{"formula": "two MoSSe layers in AbA AbA stacking, the top one Se-Mo-S and the bottom one S-Mo-Se from below", "case": "at -2% biaxial strain, sites lettered from the bottom, anions in capitals", "xc": "r2SCAN+rVV10", "remark": "not checked against measurements", "stacking energy relative to AbA BcB [meV per unit cell]": 59.67, "van der Waals gap (distance between facing atomic planes) [Å]": 3.874}